Calculated properties

r2SCAN run on O substituting for N at the Σ13 (510)[001] symmetric tilt grain boundary in rock-salt TiN, solute swapped for a N atom 3.3 Å from the plane of the boundary, one per 0.91 nm² of boundary area (remark: not checked against measurements) finished: ΔE_seg from a substitutional site in bulk TiN (negative = attractive) = -0.07 eV